Computed values

Q: What does DD-RSH-CAM give for the point defect $\mathrm{Ga_{Si}}$ in sinoite (disilicon dinitride oxide)?
A: The distance between Ga and its nearest neighbor N in the -3 charge state is 1.95 Å and the magnitude of the Ga displacement from its lattice site for defect charge -3 is 0.44 Å.